DFT results

## 5-atom Ag cluster supported on α-cristobalite SiO2(101) with a single-silanol density of 4.9 nm⁻², lowest total energy among the structures sampled, no cluster-surface reaction
r2SCAN+rVV10 results
remark: this method missed its lab check; may include a change of the surface itself; the flat form isn't level
energy to detach one atom as an isolated adatom: 1.53 eV

## WH2Cp2 adsorbed on W(110)
detailed balance with unit sticking on optB88-vdW//rev-vdW-DF2 results
remark: the same calculation in rev-vdW-DF2 missed its lab check on binding energies; some starts fell apart, so it may be short-lived
log10 of the desorption rate constant in s⁻¹ (200 °C): -33.9
log10 of the desorption rate constant in s⁻¹ (300 °C): -24.9
log10 of the desorption rate constant in s⁻¹ (400 °C): -18.5

## gas-phase reaction Zr(MeCp)(OiPr)3 → Zr(MeCp)H(OiPr)2 + Me2CO
ωB97M-V results
remark: not checked against measurements; the saddle lies below the separated products
activation enthalpy at 298 K (one step): 183.1 kJ/mol
Gibbs energy of activation at 298 K and 1 bar (one step): 192 kJ/mol
Gibbs energy of activation at 500 K and 1 bar (one step): 196 kJ/mol
Gibbs energy of activation at 700 K and 1 bar (one step): 200 kJ/mol
activation entropy at 298 K and 1 bar (one step): -30 J/(mol K)

## Si0.5Ge0.5(100)-(2×1), with one H on each dimer atom, band of the Si-Si stretch of Si bonded to three C and Si (mixed with the motion of the slab's own bonds; one mode per cell) at the reacting site after the step Si-H* + SiMe3(NMe2) → Si-SiMe3* + HNMe2, 1.2 nm² cell
rev-vdW-DF2 results
remark: one random arrangement of the alloy; the product may have lower forms
harmonic wavenumber: 430 cm-1

## amorphous In-Ga-Zn oxide (In:Ga:Zn = 3:1:2), Ga atom (bonded to 4 O; 3.61 Å from the defect) at interstitial H (charge -1; as H on metal; nearest metals In at 1.7 Å, In at 3.1 Å, In at 3.3 Å, Ga at 3.6 Å and Zn at 3.7 Å)
LAK on r2SCAN geometries results
remark: such values missed their lab check; a learned potential made the glass; usually not the lowest form at this charge
quadrupole coupling C_Q of ⁷¹Ga: -10.3 MHz

## gallium mononitride, titanium interstitial defect, charge +3, spin 1/2, about Cs symmetry, nucleus: Ga with 4 N at 1.94 to 2.00 Å, 3.64 Å from the atom with the most spin, mean of 2 alike
HSE06 hybrid DFT results
quadrupole coupling eQVzz/h of ⁶⁹Ga: 15.0 MHz
field-gradient asymmetry η: 0.36
net spin on the atom (in its Voronoi cell): 0.002 electrons
net s spin on the atom (in its PAW sphere): 0.001 electrons
net p spin on the atom (in its PAW sphere): 0.001 electrons

## silylation channel of the gas-phase B(CH3)3 + Si2H6 reaction leading to CH3B(CH3)SiH3 + SiH3CH3
transition-state theory with Eckart tunneling on PBE0-D3(BJ)//ωB97X-D3(BJ) results
remark: not checked against measurements
log10 of the rate constant in cm³ molecule⁻¹ s⁻¹ (100 °C, high-pressure limit): -37.1
log10 of the rate constant in cm³ molecule⁻¹ s⁻¹ (200 °C, high-pressure limit): -32.4
log10 of the rate constant in cm³ molecule⁻¹ s⁻¹ (300 °C, high-pressure limit): -29.3
log10 of the rate constant in cm³ molecule⁻¹ s⁻¹ (400 °C, high-pressure limit): -27.1

## SiBr4* → SiBr3* + Br* on the Si-terminated TaSi2(10-12) surface
rev-vdW-DF2 results
remark: this method missed its lab check
activation barrier from the adsorbed reactant: 0.32 eV
energy of the transition state relative to the gas-phase reactant: -0.20 eV

## F-doped silicon oxide (SiOF) with 7 at.% F (amorphous Si36F8O68 model), one NO molecule, energetically preferred site in one glass model, centered 3.01 Å from the nearest atom of the unperturbed network, closest approach N–F at 2.92 Å
rev-vdW-DF2 on r2SCAN+rVV10 geometries results
remark: not checked against measurements; the glass is a bond-switching model; the search can miss sites where the gas takes an electron or reacts
solution energy (from the free gas, negative if bound): -0.23 eV

## 5-layer stack of WS2 in AbA CaC BcB CbC BcB stacking, anion positions in capital letters, lowest atomic plane first
DFT-LDA results
remark: not checked against measurements
mean electrostatic potential at layer 2's atoms minus layer 1's (from the bottom): 91.1 mV
mean electrostatic potential at layer 3's atoms minus layer 2's (from the bottom): 77.9 mV
mean electrostatic potential at layer 4's atoms minus layer 3's (from the bottom): -0.4 mV
mean electrostatic potential at layer 5's atoms minus layer 4's (from the bottom): -11.8 mV

## wurtzite Al0.75Sc0.25N with Si on 2.08% of the cation sites and C on 2.08% of the anion sites, unstressed, disorder represented by a single Al35Sc12SiCN47 quasirandom cell
HSE06 hybrid DFT results
remark: this method missed its lab check
calculated band gap (counting any defect levels): 4.18 eV

## rhombohedral lithium metatantalate [R3c], LiNbO3 structure, strained along the (10-10) normal, in-plane lattice vectors fixed
r2SCAN meta-GGA results
remark: not checked against measurements
ideal strength in uniaxial strain (first peak of the true stress): 13.2 GPa
engineering tensile strain at the peak stress: 9.0 %
ratio of the ideal strength to the longitudinal modulus: 0.053

## amorphous In-Ga-Zn-O (In:Ga:Zn = 1:1:4), In atom (with a share of the trapped electrons; neighbours O at 2.04, 2.17, 2.28 and 2.33 Å; nearest metal In at 2.77 Å; 4.16 Å from the defect) at interstitial H (charge -1; as a hydroxyl; nearest metals Ga at 2.5 Å, Zn at 2.7 Å, In at 2.8 Å, Ga at 3.4 Å and Zn at 3.6 Å)
r2SCAN meta-GGA results
remark: not checked against measurements; a learned potential made the glass; metals trap two of the electrons, and in HSE06 such forms are almost never as stable as charge +1; includes a lasting rearrangement of the glass; without the cell's charged background, about 0.2 eV higher per unit of positive charge; with the core hole its sign may differ
initial-state In 1s binding-energy shift (relative to its element's mean in the defect-free film): -0.24 eV
initial-state In 1s binding-energy shift (relative to the same atom without the defect): -0.38 eV

## orthorhombic As1 Ge1 Se1 [Pnna], copper interstitial defect
HSE06 hybrid DFT results
distance from the Cu atom to its nearest neighbour, Se (charge +1): 2.37 Å
distance from the Cu atom to its nearest neighbour, Se (charge -1): 2.37 Å

## aqueous [WO2F2(H2O)2], distorted octahedral, singlet
B3LYP-D4/C-PCM with no outer waters results
O-H bond length of the most positive H: 0.973 Å
zero-point energy: 157.2 kJ/mol
coordination number of W: 6

## amorphous In-Ga-Zn-O (In:Ga:Zn = 2:1:1), O atom (of a hydroxyl; neighbours In at 2.20 Å (which has 5 O), In at 2.27 Å (6 O), In at 2.42 Å (6 O); H at 0.970 Å; 0.97 Å from the defect) at interstitial H (charge +1; as a hydroxyl; nearest metals In at 2.6 Å, In at 2.7 Å, In at 2.7 Å, Zn at 2.8 Å and Ga at 3.2 Å)
r2SCAN ΔSCF results
remark: a learned potential made the glass; without the cell's charged background, about 0.2 eV higher per unit of positive charge
core-level O 1s binding-energy shift (relative to its element's mean in the defect-free film): 2.20 eV

## SiCl2N(CH3)2 adsorbed on Si/Ti-terminated C54-TiSi2(131) (axes a < b < c)
rev-vdW-DF2 results
remark: this method missed its lab check; some starts fell apart, so it may be short-lived
formation energy (against CH4(g), NH3(g), SiH4(g), HCl(g) and H2(g)): -2.47 eV

## wurtzite ZnO with indium substituted on 4.17% of cation sites and a compensating cation-vacancy concentration of 2.08% of cation sites, unstressed, disorder represented by a single Zn45In2O48 quasirandom cell
DFT-LDA results
remark: the same calculation in r2SCAN+rVV10 missed its lab check; the gap is narrow, which makes responses unsure
optical permittivity perpendicular to c: 5.23
optical permittivity along c: 5.24

## hexagonal cobalt metal [P63/mmc], (0001) cleavage through a layer of substitutional Sc on Co sites, 1 Sc per 4 primitive in-plane unit cells (planar density 4.78 × 10¹⁴ cm⁻²), electrically neutral cell, cleaved between layers initially 1.98 Å apart, Sc on the relaxed fracture surface
GGA-PBEsol results
work function (of the face with Sc): 3.36 eV

## TiI3 on Si/Ti-terminated Ti5Si3(0001)
detailed balance with unit sticking on RPBE//rev-vdW-DF2 results
remark: the same calculation in rev-vdW-DF2 missed its lab check on binding energies; its magnetic state may differ from rev-vdW-DF2's
log10 of the desorption rate constant in s⁻¹ (200 °C): -17.2
log10 of the desorption rate constant in s⁻¹ (300 °C): -11.1
log10 of the desorption rate constant in s⁻¹ (400 °C): -6.8

## amorphous In-Ga-Zn oxide (In:Ga:Zn = 3:2:1), Ga atom (bonded to 4 O; 3.51 Å from the defect) at interstitial H (charge -1; as H on metal; nearest metals In at 1.7 Å, In at 2.0 Å, Ga at 2.6 Å, Ga at 2.7 Å and Ga at 3.5 Å)
LAK on r2SCAN geometries results
remark: such values missed their lab check; a learned potential made the glass; usually not the lowest form at this charge
quadrupole coupling C_Q of ⁷¹Ga: -20.9 MHz

## the reaction Rh(CH2CHCH2)3(g) + 51/2 O3(g) → Rh(s) + 9 CO2(g) + 51/2 O2(g) + 15/2 H2O(g)
RPBE//rev-vdW-DF2 results
remark: this method missed its lab check, putting depositions too far uphill
electronic reaction energy: -91.27 eV
reaction free energy with each gas at 1 bar (200 °C): -101.45 eV
reaction free energy with each gas at 1 bar (300 °C): -103.68 eV
reaction free energy with each gas at 1 bar (400 °C): -105.84 eV

## Al(CH3)Cl2 adsorbed on Al-terminated theta-CuAl2(001)
detailed balance with unit sticking on RPBE//rev-vdW-DF2 results
remark: the same calculation in rev-vdW-DF2 missed its lab check on binding energies
log10 of the desorption rate constant in s⁻¹ (200 °C): 7.8
log10 of the desorption rate constant in s⁻¹ (300 °C): 9.4
log10 of the desorption rate constant in s⁻¹ (400 °C): 10.5

## aqueous oxidation of the Ge-H bond of GeH(GeH3)2-H (a cluster model of germanium) by H2O2 with HF, one-step oxidation mechanism, with 3 additional explicit waters, etchant as a preformed complex at 1 M
LC-ωPBE-D3(BJ)/SMD//B3LYP-D4 results
remark: this method missed its lab check; B3LYP-D4 and ωB97M-V disagree, so the saddle may be misplaced; ωB97M-V's barriers for Ge and SiGe are far above those from measured etch rates
Gibbs energy barrier at 25 °C (largest rise from the reactants or any minimum reached first): 164.0 kJ/mol
log10 of the Eyring rate per bond in s⁻¹ (25 °C, 1 mol/L of preassociated etchant): -15.9